Calculations on monoclinic Cu2S5Sr2U (C2/m) (sheared by +3% between the [001] and [010] axes) with GGA-PBEsol yield a max. atomic spin moment ms of 1.948 μ_B, a total energy per atom referenced to zero strain of 1.816 meV atom⁻¹ and a σ_shear of 0.927 GPa.

Calculations on RbCaH3 (Pm-3m) (+0.8% biaxial strain in the (001) plane) with evGW@r2SCAN yield a theoretical energy band gap of 7.32 eV.

With RPA@r2SCAN, we obtain for tetragonal Ga2Ti5Zn (I4/mmm) an enthalpy of formation of -0.29 eV/atom.

Calculations on CaFe2Si2 (I4/mmm) with HSE yield a theoretical energy band gap of 0.00 eV.

Calculations on orthorhombic B4NbZr2 (Immm) with PBEsol+DMFT yield a largest long-lived d-shell local moment in the paramagnetic state of 0.025 μ_B, a maximum short-time (τ = 0) d-shell moment of 1.669 μ_B and a quasiparticle mass renormalisation of 1.012.

Calculations on trigonal PbS6Zn5 (P3m1) with HSE yield a theoretical energy band gap of 1.28 eV.

Calculations on rhombohedral CoIr2Ru2 (R3m) with PBEsol+DMFT (remark: doubtful: differences from other cells or methods may come from unequal k-meshes, smearings or other settings) yield a quasiparticle mass renormalisation of 1.466.

With HSE, we obtain for monoclinic Co4Ge (C2/c) (FM state) a theoretical energy band gap of 0.00 eV.

Calculations on CaMg5As4 (P-3m1) with PET-MAD-S 1.6 (machine-learned potential) yield an enthalpy of formation of -0.95 eV/atom.

With r²SCAN, we obtain for rhombohedral Y2Se3 (yttrium(III) selenide) (R-3) a directional harmonic mean hole mass ⟨1/mh*⟩⁻¹ of 0.498 m_e.

Calculations on rhombohedral F6TlU (R-3) with TM yield a theoretical energy band gap of 1.59 eV.

With PET-OMat-S (machine-learned potential), we obtain for tetragonal Au9MnNb2 (P4/mmm) a Hill-averaged shear modulus GH of 18.02 GPa, a VRH-averaged elastic modulus E of 51.77 GPa, an elastic stiffness constant C11 of 149.2 GPa, an elastic stiffness constant C12 of 128.5 GPa, an elastic stiffness constant C13 of 126.5 GPa and an elastic stiffness constant C33 of 152.7 GPa.